Simulation summary

Task: estimate the PBEsol result for PdLaSi2 (space group Cmcm, No. 63).
Answer: bulk modulus 116 GPa

Q: What does PET-OMat-S (machine-learned potential) give for MgSr2GeN (space group P21/m, No. 11)?
A: The bulk modulus is 37 GPa.